First-principles data

r²SCAN+rVV10 run on layered monoclinic germanium disulfide finished: net spin moment = 0.0 μB per atom
r2SCAN meta-GGA run on Ti8ON4 (P-4m2) finished: net spin moment = 0.0 μB per atom
r2SCAN meta-GGA run on tetragonal Zr3Te (I-4, no. 82) finished: net spin moment = 0.0 μB per atom
r²SCAN+rVV10 run on RbBiTe2 (R-3m) finished: net spin moment = 0.0 μB per atom
HSE06 hybrid DFT run on orthorhombic Mg3HgO4 (Pmn2_1, no. 31) finished: net spin moment = 0.0 μB per atom
HSE06 hybrid DFT run on orthorhombic BaYAgTe3 (Cmcm, no. 63) finished: net spin moment = 0.0 μB per atom
r²SCANh run on Zr3GeO8 (I-42m) finished: net spin moment = 0.0 μB per atom
r2SCAN meta-GGA run on orthorhombic MgIrIn2 (Cmcm, no. 63) finished: net spin moment = 0.0 μB per atom
r2SCAN meta-GGA run on Zr2Au (C2/m) finished: net spin moment = 0.0 μB per atom
r2SCAN meta-GGA run on TaIr4Al3 (P4/mmm) finished: net spin moment = 0.0 μB per atom
r2SCAN meta-GGA run on hexagonal SrHf3N4 (P6_3/mmc, no. 194) finished: net spin moment = 0.0 μB per atom
r²SCAN+rVV10 run on tetragonal AlSnBi (I4mm, no. 107) finished: net spin moment = 0.0 μB per atom
HSE06 hybrid DFT run on monoclinic Mg4SiS6 (Cc, no. 9) finished: net spin moment = 0.0 μB per atom
r²SCAN+rVV10 run on cubic Cu2O (cuprous oxide) (Pn-3m, no. 224) finished: net spin moment = 0.0 μB per atom
r2SCAN meta-GGA run on LuMoO4 (C2/c) finished: net spin moment = 0.0 μB per atom
r²SCAN+rVV10 run on triclinic Hg3MoO6 (P-1, no. 2) finished: net spin moment = 0.0 μB per atom
r2SCAN meta-GGA run on rhombohedral MgIn2SnO6 (R3, no. 146) finished: net spin moment = 0.0 μB per atom
HSE06 hybrid DFT run on monoclinic Rb2TeS4 (C2/m, no. 12) finished: net spin moment = 0.0 μB per atom
r2SCAN meta-GGA run on monoclinic La4Cu (C2/m, no. 12) finished: net spin moment = 0.0 μB per atom
r²SCAN+rVV10 run on monoclinic Ta3Te4Se2 (C2/m, no. 12) finished: net spin moment = 0.0 μB per atom
r²SCAN+U run on monoclinic Cs3VF8 (Cm, no. 8) finished: net spin moment = 0.0 μB per atom
r2SCAN meta-GGA run on monoclinic La5Au2 (C2/c, no. 15) finished: net spin moment = 0.0 μB per atom
r²SCAN+rVV10 run on ScGe3Te6 (P-1) finished: net spin moment = 0.0 μB per atom
r2SCAN meta-GGA run on rhombohedral Ni4Be3Si (R-3m, no. 166) finished: net spin moment = 0.0 μB per atom